When BaAu4In4 (P42/nmc) is calculated with r2SCAN, the Im ε_inter at ħω = 3 eV is 9.5 and the Im ε_inter at ħω = 5 eV is 3.8.

When CsPbBeCl₅ (cesium lead beryllium chloride) (C2/c) is calculated with r2SCAN+rVV10, the average Cs Bader charge is 0.88 e, the average Pb Bader charge is 1.35 e, the average Be Bader charge is 1.73 e and the average Cl Bader charge is -0.79 e.

When Ti₅Nb₅Ge₆ (titanium niobium germanide) (Amm2) is calculated with r2SCAN, the Ti 3d PDOS at EF (states/eV/Ti atom) is 1.02, the Nb 4d PDOS at EF (states/eV/Nb atom) is 0.90, the Ge 4s PDOS at EF (states/eV/Ge atom) is 0.021 and the Ge 4p PDOS at EF (states/eV/Ge atom) is 0.10.

We ran r2SCAN on Y6Zn2Sn (Immm) and found that its V/N is 27.6 Å³ per atom.

We ran r2SCAN on intermetallic MnFe₇ (I4/mmm) and found that its Drude plasma energy ħΩ_p is 5.13 eV, its square root of the mean-square Fermi velocity is 4.33 ×10⁵ m/s, its figure of merit ρ0λ is 10.6 ×10⁻¹⁶ Ω m², its smallest intraband plasma frequency is 5.12 eV, its largest principal value of ωp is 5.15 eV and its electrical resistivity times electron mean free path (ρ·λ) for transport along the best axis is 9.88 ×10⁻¹⁶ Ω m².

When Li₅TiP₃ (lithium titanium phosphide) (C2/c) is calculated with r2SCAN, the ⟨V_Bader⟩(Li) is 3.7 Å3, the ⟨V_Bader⟩(Ti) is 11.5 Å3 and the ⟨V_Bader⟩(P) is 39.9 Å3.

We ran r2SCAN on Bi12 F5 O16 (P1̄) and found that its single-crystal elastic constant C44 is 33.9 GPa, its single-crystal elastic constant C55 is 33.5 GPa, its single-crystal elastic constant C66 is 37.2 GPa, its single-crystal elastic constant C14 is 11.4 GPa, its single-crystal elastic constant C15 is 10.4 GPa and its single-crystal elastic constant C16 is -21.6 GPa.

When MoO3 (P6/mmm) is calculated with r2SCAN, the ⟨V_Bader⟩(Mo) is 8.5 Å3 and the ⟨V_Bader⟩(O) is 14.5 Å3.

When ordered Rb₀.₅K₀.₅VBr₄ (R3̄) is calculated with r2SCAN+U+rVV10, the V–Br nearest-neighbor distance is 2.37 Å, the K–Br nearest-neighbor distance is 3.28 Å and the Rb–Br nearest-neighbor distance is 3.67 Å.

When Co₃FeS₄ (cobalt iron sulfide) (P4̄3m) is calculated with r2SCAN, the V/N is 18.1 Å³ per atom.

We ran r2SCAN on Na1 P3 Si2 (C2) and found that its calculated E_gap is 1.03 eV.

We ran r2SCAN+U on RbCuCrF₆ (rubidium copper chromium fluoride) (C2) and found that its Cu–F nearest-neighbor distance is 1.87 Å, its Cr–F nearest-neighbor distance is 1.90 Å and its Rb–F nearest-neighbor distance is 2.87 Å.